[PBEsol ΔSCF on r²SCAN geometries] β-Ga2O3 in C2/m, Al on Ga's site next to interstitial Li, charge +1, on the Ga site with 6 O at 1.94 to 2.07 Å, atom: Li with 4 O at 1.76 to 2.26 Å and 4 Ga at 2.31 to 2.60 Å, part of the defect (remark: such values missed their lab check, which had only other elements): Li 1s XPS chemical shift vs. Li on the Ga site (q = -2) = 2.12 eV
[PBEsol ΔSCF on r²SCAN geometries] α-gallium(III) nitride, Li–Li defect pair (Li_Ga–Li_i), charge -1, atom: Li with 5 N at 1.90 to 2.38 Å, 1 Li at 1.92 Å and 4 Ga at 2.32 to 2.54 Å, part of the defect (remark: such values missed their lab check, which had only other elements): Li 1s XPS chemical shift vs. Li on the Ga site (q = -2) = 2.49 eV